Computed values

PaCF [R3̄m, #166]
functional: r²SCAN
weighted surface energy of the Wulff shape: 0.73 J m-2
percentage area of the main crystallographic form in the equilibrium habit: 55 %
equilibrium crystal shape (ECS) flatness: 2.51
elongation of the Wulff shape: 1
formation energy of a 5 nm nanoparticle: -1.923 eV atom⁻¹